First-principles data

Hf2FeAl3 (space group R-3m, no. 166)
functional: r2SCAN
imaginary part of the dielectric constant due to interband transitions at 3 eV: 13
imaginary part of the dielectric constant due to interband transitions at 5 eV: 9.7

Ga2AlSn (space group R-3m, no. 166)
functional: r2SCAN
imaginary part of the dielectric constant due to interband transitions at 3 eV: 11
imaginary part of the dielectric constant due to interband transitions at 5 eV: 2.4

CaPd5P (space group P4/mmm, no. 123)
functional: r2SCAN
imaginary part of the dielectric constant due to interband transitions at 3 eV: 11
imaginary part of the dielectric constant due to interband transitions at 5 eV: 6.8

Pt6InSn (space group P4/mmm, no. 123)
functional: r2SCAN
imaginary part of the dielectric constant due to interband transitions at 0.5 eV: 13
imaginary part of the dielectric constant due to interband transitions at 0.75 eV: 25
imaginary part of the dielectric constant due to interband transitions at 1 eV: 33
imaginary part of the dielectric constant due to interband transitions at 1.25 eV: 31
imaginary part of the dielectric constant due to interband transitions at 1.5 eV: 44
imaginary part of the dielectric constant due to interband transitions at 2 eV: 41

Ni2Au (space group Fd-3m, no. 227)
functional: r2SCAN
imaginary part of the dielectric constant due to interband transitions at 0.5 eV: 73
imaginary part of the dielectric constant due to interband transitions at 0.75 eV: 44
imaginary part of the dielectric constant due to interband transitions at 1 eV: 38
imaginary part of the dielectric constant due to interband transitions at 1.25 eV: 28
imaginary part of the dielectric constant due to interband transitions at 1.5 eV: 22
imaginary part of the dielectric constant due to interband transitions at 2 eV: 18

AgAu6Zn2 (space group P-62m, no. 189)
functional: r2SCAN
imaginary part of the dielectric constant due to interband transitions at 0.5 eV: 151
imaginary part of the dielectric constant due to interband transitions at 0.75 eV: 80
imaginary part of the dielectric constant due to interband transitions at 1 eV: 25
imaginary part of the dielectric constant due to interband transitions at 1.25 eV: 13
imaginary part of the dielectric constant due to interband transitions at 1.5 eV: 10
imaginary part of the dielectric constant due to interband transitions at 2 eV: 8.3

gadolinium nickelate (GdNiO3) (space group R-3c, no. 167)
functional: r2SCAN+U
imaginary part of the dielectric constant due to interband transitions at 3 eV: 2.2
imaginary part of the dielectric constant due to interband transitions at 5 eV: 2.1

CaBi2TaO8 (space group Cmmm, no. 65)
functional: r2SCAN
imaginary part of the dielectric constant due to interband transitions at 3 eV: 3.7
imaginary part of the dielectric constant due to interband transitions at 5 eV: 2.1

La2YSe4 (space group Cmcm, no. 63)
functional: r2SCAN+rVV10
imaginary part of the dielectric constant due to interband transitions at 0.5 eV: 13
imaginary part of the dielectric constant due to interband transitions at 0.75 eV: 6.9
imaginary part of the dielectric constant due to interband transitions at 1 eV: 4.1
imaginary part of the dielectric constant due to interband transitions at 1.25 eV: 1.5
imaginary part of the dielectric constant due to interband transitions at 1.5 eV: 1.3
imaginary part of the dielectric constant due to interband transitions at 2 eV: 1.4

La4AuGaN (space group Cmcm)
functional: r2SCAN
imaginary part of the dielectric constant due to interband transitions at 3 eV: 7.7
imaginary part of the dielectric constant due to interband transitions at 5 eV: 5.9

Sc2MgC (space group P63/mmc)
functional: r2SCAN
imaginary part of the dielectric constant due to interband transitions at 0.5 eV: 85
imaginary part of the dielectric constant due to interband transitions at 0.75 eV: 69
imaginary part of the dielectric constant due to interband transitions at 1 eV: 30
imaginary part of the dielectric constant due to interband transitions at 1.25 eV: 13
imaginary part of the dielectric constant due to interband transitions at 1.5 eV: 9.8
imaginary part of the dielectric constant due to interband transitions at 2 eV: 10

ScPS (space group P4/nmm)
functional: r2SCAN
imaginary part of the dielectric constant due to interband transitions at 3 eV: 11
imaginary part of the dielectric constant due to interband transitions at 5 eV: 9.9